| crystal | space group | functional | result |
|---|---|---|---|
| Cu2GaGe | P-3m1 | DFT (r2SCAN) | calculated density 7.23 g cm⁻³; formation energy ΔE_cp relative to the most competing phases 49 meV atom⁻¹; cohesion energy 3.67 eV/atom; D(E_F) 0.19 per eV per atom |
| MgMnFeS₃ | Pnma, orthorhombic | r2SCAN+rVV10 | calculated density 3.67 g cm⁻³; formation energy ΔE_cp relative to the most competing phases 114 meV atom⁻¹; cohesion energy 4.24 eV/atom |
| Mn₃Co₂Ge₅ | P3̄m1, trigonal | DFT (r2SCAN) | calculated density 7.19 g cm⁻³; formation energy ΔE_cp relative to the most competing phases 79 meV atom⁻¹; cohesion energy 3.95 eV/atom; D(E_F) 0.36 per eV per atom |
| ZrSn₂O₆ | Pbcn, orthorhombic | r2SCAN+rVV10 | calculated density 6.45 g cm⁻³; formation energy ΔE_cp relative to the most competing phases 39 meV atom⁻¹; cohesion energy 5.86 eV/atom |
| Bi₂MnSnS₆ | C2/m, monoclinic | DFT (r2SCAN) | calculated density 5.44 g cm⁻³; formation energy ΔE_cp relative to the most competing phases 16 meV atom⁻¹; cohesion energy 3.45 eV/atom |
| YWN₃ | R3c, rhombohedral | DFT (r2SCAN) | calculated density 8.55 g cm⁻³; formation energy ΔE_cp relative to the most competing phases 46 meV atom⁻¹; cohesion energy 6.47 eV/atom |
| Ti7Ge | Ama2 | DFT (r2SCAN) | calculated density 5.00 g cm⁻³; formation energy ΔE_cp relative to the most competing phases 45 meV atom⁻¹; cohesion energy 4.79 eV/atom; D(E_F) 0.78 per eV per atom |
| AlIrO3 | Pc | DFT (r2SCAN) | calculated density 8.96 g cm⁻³; formation energy ΔE_cp relative to the most competing phases 127 meV atom⁻¹; cohesion energy 5.80 eV/atom; D(E_F) 0.28 per eV per atom |